Calculated properties

## H-terminated Si0.5Ge0.5(100)-(2×1) with one H per dimer atom, etch step (*Si)SiF3 + HF(g) + H2O(g) → *SiH + H2O(g) + SiF4(g) (HF breaking the last Si-Si back bond, with H2O as the proton's relay; once the site has reacted with 2 HF), initial-state bond distances at the Si site: 1.58, 1.59 and 1.59 Å to F, 2.33 Å to another Si, with the 2.33 Å bond breaking, surface cell of 1.22 nm²
HSE06-D3(BJ)//r2SCAN+rVV10 results
remark: r2SCAN+rVV10 missed its lab check on barriers; a higher saddle may lie on the way; one random arrangement of the alloy; the saddle covers only a later part of the step
activation barrier (from the adsorbed state): 1.57 eV
transition-state energy (relative to the separated reactants): 0.87 eV

## product complex for HN(CH3)2 + Si(OCH3)(OSiH3)3 → Si(OH)(OSiH3)3 + N(CH3)3 in the gas phase, singlet; second reactant: a molecular model of a methoxy group; surface modeled: silica
r2SCAN-D4//ωB97X-D3(BJ) results
remark: not checked against measurements
enthalpy at 298 K relative to the separated reactants: -91.0 kJ/mol

## α-Si3N4 (P31c), Er on Si's site, on the 6c site with 4 N neighbours at a mean 1.74 Å
DD-RSH-CAM results
remark: this method missed its lab check; 4f levels left out
transition level above valence band (+1/-1): 2.22 eV
transition level below conduction band (+1/-1): 5.03 eV

## low-density amorphous InGaZnO4 (5.53 g/cm³), Zn atom (bonded to 4 O at 1.94 to 2.07 Å), non-defective cell, melt-quench realization 5
r2SCAN results
remark: such values missed their lab check; a learned potential made the glass
quadrupole coupling C_Q of ⁶⁷Zn: 19.5 MHz
field-gradient asymmetry η: 0.76

## gas-phase PH2⁺ production via e⁻ + PH2(CF3) → PH2⁺ + CF3 + 2e⁻
PBE0-D3(BJ)//ωB97X-D3(BJ) results
remark: not checked against measurements
thermochemical threshold energy at 0 K: 12.92 eV

## O vacancy holding two H in amorphous Ga-Zn oxide (Ga:Zn = 2:1), average over sites
HSE06 results
remark: a learned potential made the glass; not checked against measurements
lowest single-hop barrier (charge 0, H moves among the metals): 0.85 eV
lowest single-hop barrier (charge 0, from two H on metals to H2): 1.39 eV
lowest single-hop barrier (charge 0, from two H on metals to one H on metal and a hydroxyl): 1.78 eV

## hydroxylated ZrO2 (monoclinic) (-111), 4.5 bridging OH/nm^2, reaction O-H* + Ti(NMe2)4 → O-Ti(NMe2)3* + HNMe2 (first ligand exchange), lateral cell area of 1.33 nm²
r2SCAN+rVV10 results
remark: not checked against measurements
adsorption energy before reaction (negative if bound): -1.74 eV
reaction energy (from the separated reactants to the separated products): -1.61 eV
reaction energy (from the separated reactants to the separated products, at the best site found): -2.95 eV
reaction energy (from the separated reactants to the adsorbed products, before desorption): -1.78 eV
desorption energy of the gaseous product: 0.17 eV

## gaseous BHMe2, name: dimethylborane
ωB97M-V without VV10//ωB97X-D3(BJ) results
remark: not checked against measurements
mean static electronic polarizability: 6.25 Å³